Simulation summary

aminated (001) surface of monoclinic HfO2 with 3.8 bridging NH2 and 3.8 bridging OH groups per nm², O atom (in C6O6W; bonded to C, and to Hf of the surface) of reacted W(CO)6 (turned into C6H2NO6W (with NH2 from the slab, on Hf)), adsorbate coverage of 0.95 per nm² by PBEsol ΔSCF on r2SCAN+rVV10 geometries (remark: its lab check passed, but had no case like this; the surface is metastable, as it has a lower form; other products may be lower) -> core-level O 1s binding energy (from the vacuum level of the adsorbate-free surface, calibrated to one measured line) 537.54 eV, core-level O 1s binding-energy shift (relative to the substrate's own line) 2.72 eV